Simulation summary

DFT (r2SCAN) predicts that La3Mg2Pd2Si4 [Immm] has a calculated band gap of 0.00 eV.